Compound	Space group	Case	Functional	Remark	Result
gallium arsenide	F-43m, No. 216	V_Ga at the As core of the vacancy-type Frank partial, b = 1/3⟨111⟩, ξ = ⟨110⟩, SF plane (111), best core geometry from the search, supercell length 16.0 Å per defect along the line	DFT-r2SCAN	this method missed its lab check in Si; includes the potential of a charged line, which depends on the cell; may include the metastable core's own relaxation	defect–dislocation interaction energy at E$_F$ = E$_g$/2 above the VBM, attraction counted as positive, charge -1 at the core and -2 in bulk 2.57 eV; defect–dislocation binding energy for q = -1, positive for attraction 2.75 eV; defect–dislocation binding energy for q = -3, positive for attraction 1.89 eV
SiC	F-43m	F on C's site at the C core of the 90° Shockley partial, Burgers vector 1/6⟨112⟩, line along ⟨110⟩, glide plane (111), core structure: glide set, with the double-period reconstruction, one defect per 12.3 Å of line	DFT-r2SCAN	this method missed its lab check in Si; an electronic state is unsure	defect–dislocation interaction energy at E$_F$ = E$_g$/2 above the VBM, attraction counted as positive, charge +1 at the core and +2 in bulk 3.61 eV; defect–dislocation binding energy for q = +1, positive for attraction 3.62 eV
silicon	Fd-3m, No. 227	interstitial K at the Frank partial of vacancy type, Burgers vector 1/3⟨111⟩, line along ⟨110⟩, fault plane (111), core structure: 5/7 ring, with every atom fourfold, one defect per 15.4 Å of line	DFT-r2SCAN	this method missed its lab check	defect–dislocation binding energy for q = +1, positive for attraction 4.31 eV